| Crystal | Space group | Case | Method | Remark | Result |
|---|---|---|---|---|---|
| m-HfO2 | - | P on the O site (P_O), Wyckoff position 4e, coordinated by 3 Hf and 1 O at 2.19 Å on average, Δμi = 0 for all elements (elemental references) | HSE06 | an unsure finite-size correction; not checked against measurements | ΔEf(q = +7) with the Fermi energy at the VBM -9.88 eV |
| rocksalt PbSe | - | Al on the Pb site (Al_Pb), Δμ_Al = 0 eV, Δμ_Pb = 0 eV, relative to the elemental phases | r2SCAN+rVV10 with HSE06 band edges + a hydrogenic model with r2SCAN's band mass | not checked against measurements | ΔEf(q = 0) with the Fermi energy at the VBM 0.39 eV |
| Al2SbAs | P-4m2 | Ge on the Sb site (Ge_Sb), alloy with ordered site occupancies, growth conditions best suited to forming the defect, μ_Ge − μ_Ge(elemental) = 0 eV, μ_Sb − μ_Sb(elemental) = -0.48 eV | r2SCAN+rVV10 with HSE06 band edges | not checked against measurements | ΔEf(q = -1) with the Fermi energy at the VBM 1.02 eV; formation energy (EF = Eg/2) 0.35 eV |
| rhombohedral LaAlO3 | R-3c | Nb on Al's site, in the growth that favours it most, with chemical potentials relative to the elements of 0 eV for Nb and -1.91 eV for Al | r2SCAN with HSE06 band edges | a lower state may be missing; not checked against measurements | ΔEf(q = -2) with the Fermi energy at the VBM 13.34 eV |
| Al7BN8 | Cm | Ni on the Al site (Ni_Al), ordered alloy, 4b site with 4 N nearest neighbors at an average distance of 1.90 Å, under the growth conditions most favorable for the defect, Δμ_Ni = 0 eV and Δμ_Al = -2.23 eV relative to the elemental phases | r2SCAN with HSE06 band edges | the host itself is unstable; the chemical potentials are unsure; an unsure finite-size correction; not checked against measurements | ΔEf(q = +3) with the Fermi energy at the VBM -0.04 eV; ΔEf(q = -3) with the Fermi energy at the VBM 13.52 eV |
| zinc-blende CdS | F-43m | vanadium (V, which isn't a vacancy) on Cd's site, in the growth that favours it most, with chemical potentials relative to the elements of -1.59 eV for V and -0.55 eV for Cd | r2SCAN with HSE06 band edges | the defect may not keep this charge in a larger cell; not checked against measurements | ΔEf(q = +3) with the Fermi energy at the VBM -0.86 eV |
| Pb2ZrTiO6 | R3m | Pt on the Pb site (Pt_Pb), site 3a, first shell 9 × O at 2.77 Å on average, in the dopant's best-case growth limit, with Pt at 0 eV and Pb at -1.32 eV versus their elemental reference phases | r2SCAN with HSE06 band edges | not checked against measurements | ΔEf(q = +4) with the Fermi energy at the VBM -1.04 eV; ΔEf(q = +3) with the Fermi energy at the VBM -0.70 eV; ΔEf(q = +2) with the Fermi energy at the VBM -0.19 eV; ΔEf(q = +1) with the Fermi energy at the VBM 0.63 eV; ΔEf(q = 0) with the Fermi energy at the VBM 1.41 eV; formation energy (EF = Eg/2) 1.41 eV |
| Ge4Se3S | P-1 | Na at an interstitial site (Na_i), ordered alloy, under the most favorable growth conditions for the defect, Δμ_Na = -2.17 eV relative to the elemental phase | r2SCAN+rVV10 with HSE06 band edges | a lower state may be missing; not checked against measurements | ΔEf(q = +1) with the Fermi energy at the VBM 1.59 eV; formation energy (EF = Eg/2) 2.32 eV |
| zinc-blende GaP | F-43m | interstitial B, in the growth that favours it most, with chemical potentials relative to the elements of -0.2 eV for B | r2SCAN with HSE06 band edges | a lower state may be missing; not checked against measurements | ΔEf(q = +3) with the Fermi energy at the VBM 3.13 eV; ΔEf(q = +2) with the Fermi energy at the VBM 3.16 eV; ΔEf(q = +1) with the Fermi energy at the VBM 3.15 eV; ΔEf(q = 0) with the Fermi energy at the VBM 4.61 eV; ΔEf(q = -1) with the Fermi energy at the VBM 6.08 eV; ΔEf(q = -2) with the Fermi energy at the VBM 8.36 eV |
| rutile (TiO2) | - | Co on the Ti site (Co_Ti), using elemental reference phases for the atomic chemical potentials | HSE06 | not converged with the cell's size; a hybrid suits this metal reservoir poorly; not checked against measurements | ΔEf(q = -3) with the Fermi energy at the VBM 12.45 eV |
| GaAlSb2 | P-4m2 | Pd on the Ga site (Pd_Ga), ordered alloy, chemical potentials referenced to the elemental phases | HSE06 | a hybrid suits this metal reservoir poorly; not checked against measurements | ΔEf(q = -2) with the Fermi energy at the VBM 2.64 eV |
| antimonselite (Sb2Se3) | - | Pb on the Sb site (Pb_Sb), 4c Wyckoff site, 6-fold coordinated by selenium at 2.95 Å on average, optimal growth conditions for incorporation, lead and antimony chemical potentials of -1.32 and -0.71 eV relative to the pure elements | r2SCAN+rVV10 with HSE06 band edges | not checked against measurements | ΔEf(q = +1) with the Fermi energy at the VBM 0.23 eV; ΔEf(q = -1) with the Fermi energy at the VBM 0.72 eV; formation energy (EF = Eg/2) 0.01 eV |
| Si2CN4 | Aea2 | Be on C's site, with chemical potentials relative to the elements of -2.6 eV for Be and 0 eV for C | r2SCAN with HSE06 band edges | the host itself is unstable; the chemical potentials are unsure; not converged with the cell's size; not checked against measurements | ΔEf(q = +1) with the Fermi energy at the VBM 4.60 eV; ΔEf(q = 0) with the Fermi energy at the VBM 5.39 eV; ΔEf(q = -1) with the Fermi energy at the VBM 7.55 eV; ΔEf(q = -2) with the Fermi energy at the VBM 10.68 eV; formation energy (EF = Eg/2) 4.66 eV |
| Al4Sb3As | P-43m | Ge on the As site (Ge_As), alloy with ordered site occupancies, growth conditions best suited to forming the defect, μ_Ge − μ_Ge(elemental) = 0 eV, μ_As − μ_As(elemental) = -1.22 eV | r2SCAN+rVV10 with HSE06 band edges | not checked against measurements | ΔEf(q = -1) with the Fermi energy at the VBM 0.84 eV; formation energy (EF = Eg/2) 0.13 eV |
| InAlP2 | P-4m2 | Mg at an interstitial site (Mg_i), using elemental reference phases for the atomic chemical potentials | HSE06 | a lower state may be missing; the guest may have taken a host atom's site; not checked against measurements | ΔEf(q = 0) with the Fermi energy at the VBM 2.72 eV |
| ferroelectric LiNbO3 | R3c | Ir on the Li site (Ir_Li), using elemental reference phases for the atomic chemical potentials | HSE06 | an unsure finite-size correction; a hybrid suits this metal reservoir poorly; not checked against measurements | ΔEf(q = +6) with the Fermi energy at the VBM -7.76 eV |
| rhombohedral Sb2Te3 | R-3m | Nb on the Sb site (Nb_Sb), best-case growth conditions for incorporation, μ_Nb = -1.31 eV and μ_Sb = -0.07 eV with the elemental standard states as zero | r2SCAN+rVV10 with HSE06 band edges | an unsure finite-size correction; a lower state may be missing; the defect may not keep this charge in a larger cell; not checked against measurements | ΔEf(q = -2) with the Fermi energy at the VBM 2.48 eV |
| Bi3SbTe6 | R-3m | O at an interstitial site (O_i), ordered alloy, under the most favorable growth conditions for the defect, Δμ_O = -2.2 eV relative to the elemental phase | r2SCAN+rVV10 with HSE06 band edges | a lower state may be missing; the defect may not keep this charge in a larger cell; not checked against measurements | ΔEf(q = +1) with the Fermi energy at the VBM 1.75 eV; ΔEf(q = -3) with the Fermi energy at the VBM 3.53 eV; ΔEf(q = -4) with the Fermi energy at the VBM 4.71 eV |
| Ga3AlP4 | P-43m | Pt on the Al site (Pt_Al), alloy with ordered site occupancies, growth conditions best suited to forming the defect, μ_Pt − μ_Pt(elemental) = -1.29 eV, μ_Al − μ_Al(elemental) = -0.95 eV | r2SCAN with HSE06 band edges | not checked against measurements | ΔEf(q = +2) with the Fermi energy at the VBM 1.87 eV; ΔEf(q = +1) with the Fermi energy at the VBM 1.95 eV; ΔEf(q = -2) with the Fermi energy at the VBM 5.41 eV; ΔEf(q = -3) with the Fermi energy at the VBM 7.59 eV |
| MgZn3Se4 | P-43m | Li on the Mg site (Li_Mg), alloy with ordered site occupancies, growth conditions best suited to forming the defect, μ_Li − μ_Li(elemental) = -2.13 eV, μ_Mg − μ_Mg(elemental) = -2.91 eV | r2SCAN with HSE06 band edges | not checked against measurements | ΔEf(q = +1) with the Fermi energy at the VBM 0.97 eV; ΔEf(q = -1) with the Fermi energy at the VBM 1.37 eV; formation energy (EF = Eg/2) 0.05 eV |
| InAl3P4 | P-43m | Gd on the Al site (Gd_Al), alloy with ordered site occupancies, growth conditions best suited to forming the defect, μ_Gd − μ_Gd(elemental) = -2.93 eV, μ_Al − μ_Al(elemental) = -0.74 eV | r2SCAN with HSE06 band edges | not converged with the cell's size; the defect may not keep this charge in a larger cell; the guest's 4f shell is frozen; not checked against measurements | ΔEf(q = +1) with the Fermi energy at the VBM 2.43 eV; ΔEf(q = -1) with the Fermi energy at the VBM 4.80 eV; ΔEf(q = -2) with the Fermi energy at the VBM 7.83 eV |
| tetragonal perovskite BaTiO3 | - | Pt on the Ti site (Pt_Ti), best-case growth conditions for incorporation, μ_Pt = -0.12 eV and μ_Ti = -8.43 eV with the elemental standard states as zero | r2SCAN with HSE06 band edges | the perfect host is probably unstable at 0 K; not checked against measurements | ΔEf(q = +2) with the Fermi energy at the VBM -1.52 eV; ΔEf(q = +1) with the Fermi energy at the VBM -0.74 eV; ΔEf(q = 0) with the Fermi energy at the VBM 0.16 eV; ΔEf(q = -1) with the Fermi energy at the VBM 2.71 eV; ΔEf(q = -2) with the Fermi energy at the VBM 5.46 eV; formation energy (EF = Eg/2) 0.16 eV |
| CuAu-I GaAlAs2 | - | K on the Ga site (K_Ga), alloy with ordered site occupancies, growth conditions best suited to forming the defect, μ_K − μ_K(elemental) = -1.08 eV, μ_Ga − μ_Ga(elemental) = -0.71 eV | r2SCAN with HSE06 band edges | not converged with the cell's size; not checked against measurements | ΔEf(q = +1) with the Fermi energy at the VBM 3.68 eV; ΔEf(q = 0) with the Fermi energy at the VBM 3.71 eV; ΔEf(q = -1) with the Fermi energy at the VBM 4.38 eV; ΔEf(q = -2) with the Fermi energy at the VBM 5.41 eV; formation energy (EF = Eg/2) 3.46 eV |
| HfZrO4 | P-1 | F at an interstitial site (F_i), ordered alloy, under the most favorable growth conditions for the defect, Δμ_F = -2.81 eV relative to the elemental phase | r2SCAN with HSE06 band edges | a lower state may be missing; the guest may have taken a host atom's site; not checked against measurements | ΔEf(q = +3) with the Fermi energy at the VBM -0.74 eV; ΔEf(q = +2) with the Fermi energy at the VBM -0.23 eV |